Q: What does PBEsol give for tetragonal Ba2Y2LiAg3 in I4mm, #107 (-1.5% axial strain along [001] at fixed cross-section)?
A: The calculated band gap Eg is 0.00 eV.

Task: estimate the SOGGA11 result for orthorhombic HfRh2Zn in Immm, #71.
Answer: calculated band gap Eg 0.00 eV